Task: estimate the r2SCAN meta-GGA result for the (010) surface of ScPtZn (Cmcm) (ending in Pt over Sc).
Answer: work function 3.8 eV